Simulation summary

Calculations on the reaction PCl3(g) → PCl2* + Cl* (dissociative adsorption) at the two atoms of one dimer (bare Si and bare Si) on Cl-terminated Si(001)-2×1 (except at the reaction site) (simulation box cross-sectional area: 2.36 nm2) with r2SCAN+rVV10 yield a saddle-point distance R(P···Si) of the bond formed in the reaction of 2.93 angstrom, a saddle-point distance R(Cl···Si) of the bond formed in the reaction of 2.20 angstrom and a TS bond length of the scissile P-Cl bond of 2.45 angstrom.